DFT results

Formula & Space group & System & Functional & Maximum PM-phase persistent d-shell moment [Bohr magnetons] & Largest instantaneous d-electron local moment [Bohr magnetons] & Effective mass enhancement \\
\hline
MnAl2Ge & Cmcm & -1.5% biaxial strain in the (010) plane & PBEsol+DMFT & 0.705 & 1.970 & 2.012 \\
titanium aluminum oxide (TiAlO₃) & R3̄, no. 148 & biaxially strained by +1.5% in the (0001) plane, cell otherwise fixed & PBEsol+DMFT & 0.676 & 1.355 & 2.358 \\